Crystal	Case	Method	Remark	Result
Si vacancy near the interface of SiO2 on 4H-SiC(11-20)	3.8 Å into the 4H-SiC from interface 2, at a site bonded to 4 C	HISS	one site in one model; the same calculation in HSE06 missed its lab check	effective U for charge state -2 0.53 eV; effective U for charge state -3 0.61 eV
interstitial O in amorphous InGaZnO4	at a site where it rests at charge 0 as a peroxide ion, with O bonded to Ga at 1.86 Å, Ga at 2.25 Å, and O bonded to Zn at 1.92 Å	HISS	a learned potential made the glass; not checked against measurements, and a related check on crystals missed; a single hole may be bound too weakly; one site in one model; includes a lasting rearrangement of the glass	effective Hubbard correlation energy U of the defect -0.20 eV